{"compound": "AlN", "system": "Be(Al)-Ge(Al), -1 charge state, S = 1/2, symmetry close to Cs", "method": "HSE", "remark": "this charge is never the stable one", "combined contribution of all aluminum atoms to the net spin magnetisation [electrons]": 0.18, "combined contribution of all beryllium atoms to the net spin magnetisation [electrons]": 0.01, "combined contribution of all germanium atoms to the net spin magnetisation [electrons]": 0.27, "combined contribution of all nitrogen atoms to the net spin magnetisation [electrons]": 0.54}
{"compound": "alpha-Al2O3", "system": "Ca(Al)-La(Al), spin-1/2 center with charge 0 and roughly C1 symmetry", "method": "PBEsol on HSE06 geometries", "combined contribution of all aluminum atoms to the net spin magnetisation [electrons]": 0.00, "combined contribution of all calcium atoms to the net spin magnetisation [electrons]": 0.00, "combined contribution of all lanthanum atoms to the net spin magnetisation [electrons]": 0.04, "combined contribution of all oxygen atoms to the net spin magnetisation [electrons]": 0.96}
{"compound": "ferroelectric orthorhombic HfO2", "system": "Al(Hf)-Al(Hf), spin-1/2 center with charge -1 and roughly C1 symmetry", "method": "HSE", "remark": "this charge is never the stable one; the electron may be partly the host's own", "combined contribution of all aluminum atoms to the net spin magnetisation [electrons]": -0.01, "combined contribution of all hafnium atoms to the net spin magnetisation [electrons]": -0.01, "combined contribution of all oxygen atoms to the net spin magnetisation [electrons]": 1.02}